{"compound": "N16SiTi7Zn8", "space_group": "P1", "method": "DFT (PBEsol)", "shear modulus [GPa]": 61, "Young's modulus [GPa]": 164}
{"compound": "Ag2AlInTe4", "space_group": "I-4", "method": "r2SCAN meta-GGA", "shear modulus [GPa]": 16, "Young's modulus [GPa]": 42}
{"compound": "Mo2V3W6", "space_group": "C2/m", "method": "r2SCAN meta-GGA", "shear modulus [GPa]": 120, "Young's modulus [GPa]": 314}
{"compound": "TiAl3-type InPd3", "space_group": "I4/mmm", "method": "r2SCAN meta-GGA", "shear modulus [GPa]": 48, "Young's modulus [GPa]": 131}
{"compound": "Al4Fe3Mn2", "space_group": "C2/m", "method": "r2SCAN meta-GGA", "shear modulus [GPa]": 67, "Young's modulus [GPa]": 167}
{"compound": "CuMg24Te32Zn7", "space_group": "P-42m", "method": "r2SCAN+rVV10", "shear modulus [GPa]": 12, "Young's modulus [GPa]": 34}
{"compound": "Be15TlGe16P32", "space_group": "P-4", "method": "r2SCAN meta-GGA", "shear modulus [GPa]": 60, "Young's modulus [GPa]": 148}
{"compound": "Gd2Mo4O15", "space_group": "P-1", "method": "r2SCAN meta-GGA", "shear modulus [GPa]": 33, "Young's modulus [GPa]": 84}
{"compound": "silicon diselenide", "space_group": "Fdd2", "method": "r2SCAN+rVV10", "shear modulus [GPa]": 15, "Young's modulus [GPa]": 36}
{"compound": "Hf5N4", "space_group": "I4/m", "system": "no spin", "method": "r2SCAN meta-GGA", "shear modulus [GPa]": 130, "Young's modulus [GPa]": 331}
{"compound": "perovskite terbium manganite", "method": "r2SCAN meta-GGA", "shear modulus [GPa]": 81, "Young's modulus [GPa]": 209}
{"compound": "Ga2Mn", "space_group": "P-1", "method": "r2SCAN meta-GGA", "shear modulus [GPa]": 26, "Young's modulus [GPa]": 71}
{"compound": "Co3Ga4Mn", "space_group": "P4/mmm", "method": "r2SCAN meta-GGA", "shear modulus [GPa]": 72, "Young's modulus [GPa]": 186}
{"compound": "Bi9In6K11", "space_group": "P-1", "method": "r2SCAN+rVV10", "shear modulus [GPa]": 12, "Young's modulus [GPa]": 31}
{"compound": "Hf2O6Ti", "space_group": "C2/m", "method": "r2SCAN+U", "shear modulus [GPa]": 118, "Young's modulus [GPa]": 303}
{"compound": "N2ScZr", "space_group": "P4/mmm", "method": "r2SCAN meta-GGA", "shear modulus [GPa]": 180, "Young's modulus [GPa]": 432}